DFT results

crystal & case & theory & remark & result \\
\hline
a-InGaZnO4 & Zn atom (bonded to 5 O; to 4 O without the defect; 3.09 Å from the defect) at interstitial H (charge -1; as a hydroxyl; nearest metals Ga at 2.5 Å, Ga at 2.5 Å, Ga at 2.8 Å, Ga at 2.9 Å and In at 3.0 Å) & r2SCAN meta-GGA & such values missed their lab check; a learned potential made the glass; metals trap two of the electrons, and in HSE06 such forms are almost never as stable as charge +1; includes a lasting rearrangement of the glass & ⁶⁷Zn NQCC (C_Q) 16.5 MHz; η_Q 0.87 \\
amorphous oxide with a metal composition of In:Ga:Zn = 1:1:4 & Zn atom (bonded to 4 O; 3.75 Å from the defect) at interstitial H (charge -1; as H on metal; nearest metals Ga at 1.6 Å, In at 2.2 Å, Zn at 2.5 Å, In at 3.4 Å and Ga at 3.5 Å) & LAK on r²SCAN geometries & such values missed their lab check; a learned potential made the glass; usually not the lowest form at this charge; includes a lasting rearrangement of the glass; the sign means little, as η is near 1 & ⁶⁷Zn NQCC (C_Q) 15.9 MHz \\
amorphous In-Zn-O with In:Zn = 1:3 & Zn atom (bonded to 4 O; 2.44 Å from the defect) at interstitial H (charge -1; as a hydroxyl; nearest metals Zn at 2.2 Å, Zn at 2.4 Å, Zn at 2.4 Å, Zn at 2.4 Å and Zn at 2.4 Å) & LAK on r²SCAN geometries & such values missed their lab check; a learned potential made the glass; it may ionize in a larger cell; metals trap two of the electrons, and in HSE06 such forms are almost never as stable as charge +1; the sign means little, as η is near 1 & ⁶⁷Zn NQCC (C_Q) -23.4 MHz \\